According to rev-vdW-DF2//r2SCAN+rVV10, the reaction SiH3* + H* → SiH2* + H2(g) (elimination from an adsorbed fragment; the group's H leaves with the other site's H) at the two atoms of one dimer (Si-SiH3 and Si-H) on otherwise hydrogen-covered silicon (001)-(2×1) surface (surface supercell of 2.36 nm²) (remark: not checked against measurements; the path's product lies well above the lowest) has a reverse barrier (from the adsorbed products) of 0.00 eV.
At the rev-vdW-DF2//r2SCAN+rVV10 level, the etch step (*O)SnF3 + HF(g) + H2O(g) → *OH + H2O(g) + SnF4(g) (HF breaking the last Sn-O back bond, with H2O as the proton's relay; once the site has reacted with 2 HF; Sn in place of the reacting Si atom; the site also has a dative bond to *OH) on α-cristobalite SiO2(101) with 4.9 single silanols per nm² (1.63 nm² cell) (remark: r2SCAN+rVV10 missed its lab check on barriers; a barrierless path may exist; a higher saddle may lie on the way; other bonds change too; the saddle covers only a later part of the step; the saddle covers only part of the step) shows a reverse barrier (from the adsorbed products) of 0.54 eV.